According to HSE06 on r²SCAN geometries, an In atom (neighbours O at 2.05, 2.07, 2.14, 2.15 and 2.27 Å; nearest metal Ga at 3.04 Å; 5.32 Å from the defect) at an O vacancy (charge +1; the missing O was bonded to 2 In and 1 Ga; nearest metals In at 1.9 Å, In at 2.0 Å, Ga at 2.6 Å, Ga at 2.7 Å and In at 3.5 Å) in amorphous form of InGaZnO4 (remark: not checked against measurements; a learned potential made the glass; this method's Ga and In couplings were 30 to 70% too small in two measured radicals; the isotropic part lacks core polarization) has an isotropic ¹¹⁵In hyperfine coupling of 103 MHz, a principal ¹¹⁵In hyperfine value (smallest in size) of 99.0 MHz, a principal ¹¹⁵In hyperfine value (middle in size) of 99.0 MHz and a principal ¹¹⁵In hyperfine value (largest in size) of 111 MHz.